Rb2Ag2ZrSe2S2 [C2] was studied in r²SCAN+rVV10, where its average Bader volume per Rb atom equals 28.6 Å3, its average Bader volume per Ag atom equals 22.7 Å3, its average Bader volume per Zr atom equals 14.3 Å3, its average Bader volume per Se atom equals 36.3 Å3 and its average Bader volume per S atom equals 32.0 Å3. Within r2SCAN, La2Cu3GaSn4 [P-4m2] is found to have a magnitude of the Ga quadrupole coupling constant of 21.2 MHz and a highest Ga NQR frequency of 10.6 MHz. Within r2SCAN, V3Al2C [P4132] is found to have a formation enthalpy of -0.47 eV atom⁻¹. C9H13ClO4 [P21] was studied in r²SCAN+rVV10, where its E_hull equals 193 meV/atom, its E_coh equals 4.56 eV atom⁻¹ and its theoretical density equals 1.50 g/cc.